Computed values

## slab model of the orthorhombic Pca21 ZrO2 (001) surface (free-standing, 6 cation layers), c-axis polarization, (1×2) surface cell, passivated with 2 OH⁻ at the positive polar face and 2 H⁺ at the negative polar face, 1 Ce on Zr sites in a 53 Å² cell, dopants mid-film
r²SCAN+rVV10 results
remark: not checked against measurements
mean change on doping in the bond vectors of cation layer 1, counted from the polarization's positive face: 0.01 Å
mean change on doping in the bond vectors of cation layer 2, counted from the polarization's positive face: 0.02 Å
mean change on doping in the bond vectors of cation layer 3, counted from the polarization's positive face: 0.05 Å
mean change on doping in the bond vectors of cation layer 4, counted from the polarization's positive face: 0.18 Å
mean change on doping in the bond vectors of cation layer 5, counted from the polarization's positive face: 0.32 Å
mean change on doping in the bond vectors of cation layer 6, counted from the polarization's positive face: 0.25 Å